DFT results

TiPt2 (Immm), (010) face, 9.4 Å thick
functional: DFT (LDA)
density of states within about 0.2 eV of the Fermi level: 0.988 states/eV per atom

MgZn2WN4 (I-42m), (100) face, 11.7 Å thick
functional: DFT (PBEsol)
electron affinity: 5.4 eV

In2AgAuAs4 (P-1)
functional: PET-MAD-S 1.6 (machine-learned potential)
remark: doubtful: it relaxed to a cell whose proportions differ from the given one's by over 8%
volume: 23 Å³ per atom

SnPtS2Te2 (Imm2)
functional: DFT (PBEsol)
energy of formation: -0.3 eV per atom

CaMgLaAg (P4mm)
functional: DFT (PBEsol)
bulk modulus: 37 GPa

BaAu4In6 (P-6m2), neutral H in an interstitial position, 33-site supercell
functional: DFT (PBEsol)
density of states within about 0.4 eV of the Fermi level: 0.359 states/eV per atom

RbAgBr3 (I4/m)
functional: DFT (LDA)
density of states within about 0.4 eV of the Fermi level: 0.269 states/eV per atom

Sr2MgPt2Sn3 (Cm), Cd atom occupying a Sn lattice site (site 3 of 3), 1 out of 12
functional: hybrid DFT (HSE06)
substitution energy: 0.7 eV

nickel tantalate (NiTa2O6) (P4_2/mnm), (001) face, 4.5 Å thick
functional: hybrid DFT (HSE06)
electron affinity: 6.4 eV

lutetium tantalate (LuTaO4) (P2/c), S atom occupying an O lattice site (4-fold site), 1 out of 16
functional: DFT (r2SCAN)
substitution energy: 4.3 eV

NaMoF6 (Fm-3m), (001) face, 12.6 Å thick
functional: HSE03
largest spin moment on one atom: 0.622 μB

Ti6Pb2O (P-3m1), Ge atom occupying a Pb lattice site, 1 out of 6
functional: DFT (PBEsol)
substitution energy: -1.1 eV

BaCuAsS4 (I-4), Se atom occupying a S lattice site, doped with 6.25% selenium
functional: DFT (r2SCAN)
calculated widest gap near the Fermi level: 1.283 eV
calculated gap between filled and empty levels: 1.283 eV

RuPt2 (I4/mmm)
functional: optB88-vdW
density of states within about 0.2 eV of the Fermi level: 1.473 states/eV per atom
mean Fermi velocity: 3.838 10⁵ m/s

SrNi4P2 (P4_2/mnm), (001) face, 3.5 Å thick
functional: DFT (r2SCAN)
mean distance to the nearest neighbour: 2.255 Å
distance between the film's outermost nuclei: 3.050 Å
shortest distance between two atoms: 2.123 Å

Pb5S2Se2Te (Cm), neutral Li in an interstitial position, 30-atom supercell, elemental reference states
functional: DFT (PBEsol)
defect formation energy: -0.5 eV